First-principles data

oxygen-vacancy–chlorine complex near the amorphous SiO$_2$/amorphous InGaZnO$_4$ interface (model no. 2), within non-crystalline InGaZnO$_4$, 2.3 Å from interface no. 1 by DFT-HSE06 (remark: one site in one model; shallow levels aren't counted) => charge state stable throughout the band gap of amorphous InGaZnO$_4$ 1 e